Compound  Case  Theory  Remark  Result
La-substituted rutile TiO₂ with interstitial hydrogen (8-f.u. supercell, 1 La_Ti, 1 H_i)  energetically most favorable arrangement found, stress-free (P1), referred to the ideal rutile cell with a ≤ b  r²SCAN+rVV10  not checked against measurements; the rutile cell is partly reconstructed; undoped rutile TiO2 comes out much too soft; includes local shifts around the defects  mean polar displacement of Ti along a 0.024 Å; mean polar displacement of Ti along b 0.038 Å; mean polar displacement of Ti along c 0.018 Å; ionic polarization from formal charges 7.5 μC/cm²
perovskite CaTiO3  (001) film at -3% biaxial strain, space group Pm, pseudocubic axes a ≤ b  PBEsol  not checked against measurements  mean polar displacement of Ti along a 0.000 Å; mean polar displacement of Ti along b 0.000 Å; mean polar displacement of Ti along c 0.142 Å
perovskite-phase SrTiO₃ with Ba occupying 1 of the Sr sites in 4 formula units  (111) film at -2% biaxial strain, space group Pm, pseudocubic axes a ≤ b ≤ c  r²SCAN+rVV10  not checked against measurements; functionals disagree on how polar it is; for one orientation of the dopants; omits the quantum motion that keeps real SrTiO3 non-polar; includes local shifts around the defects  mean polar displacement of Ti along a 0.025 Å; mean polar displacement of Ti along b 0.028 Å; mean polar displacement of Ti along c 0.028 Å
perovskite SrTiO3 with 2 Hf for Ti in 8 formula units  one quasi-random cell, stress-free, space group Cc, pseudocubic axes a ≤ b ≤ c  r²SCAN+rVV10  not checked against measurements; functionals give different space groups; omits the quantum motion that keeps real SrTiO3 non-polar; includes local shifts around the defects  mean polar displacement of Ti along a 0.021 Å; mean polar displacement of Ti along b 0.021 Å; mean polar displacement of Ti along c 0.117 Å
rutile-phase TiO₂ containing 1 Zn in place of Ti and 1 vacant O site per 16 formula units  space group Cm, lowest-energy configuration sampled, fully relaxed at zero pressure, a ≤ b in the parent rutile frame  PBEsol  not checked against measurements; undoped rutile TiO2 comes out much too soft; includes local shifts around the defects  mean polar displacement of Ti along a 0.026 Å; mean polar displacement of Ti along b 0.026 Å; mean polar displacement of Ti along c 0.066 Å
rutile-phase TiO₂ containing 1 Ba in place of Ti and 1 vacant O site per 12 formula units  energetically most favorable arrangement found, stress-free (P1), referred to the ideal rutile cell with a ≤ b  r²SCAN+rVV10  not checked against measurements; the rutile cell is probably only metastable; the rutile cell is partly reconstructed; the rutile cell can't hold a distortion that may lower it; undoped rutile TiO2 comes out much too soft; includes local shifts around the defects  mean polar displacement of Ti along a 0.021 Å; mean polar displacement of Ti along b 0.015 Å; mean polar displacement of Ti along c 0.049 Å
rutile TiO2 with 2 Al for Ti and 1 O vacancy in 8 formula units  lowest arrangement found, (110) film strained 50% of the way to the lattice of SnO2, space group Cm, the ideal rutile cell's axes a ≤ b  LDA  not checked against measurements; functionals disagree on whether it's polar; undoped rutile TiO2 comes out much too soft; includes local shifts around the defects  mean polar displacement of Ti along a 0.007 Å; mean polar displacement of Ti along b 0.007 Å; mean polar displacement of Ti along c 0.158 Å
Ruddlesden-Popper-type Sr₂TiO₄  (001) film clamped to the lattice of SrMoO3, space group Fmm2, the ideal Ruddlesden-Popper cell's axes a ≤ b  r²SCAN+rVV10  not checked against measurements; functionals disagree on how polar it is  mean polar displacement of Ti along a 0.032 Å; mean polar displacement of Ti along b 0.032 Å; mean polar displacement of Ti along c 0.000 Å